Simulation summary

Ti substituting for Al at the Σ3 (112)[1-10] symmetric tilt grain boundary in L12 Al3Sc, substituting on the most open Al site, one solute atom per 1.64 nm²
functional: r²SCAN
remark: not checked against measurements
E_seg relative to a substitutional site in bulk Al3Sc (negative if bound): -0.07 eV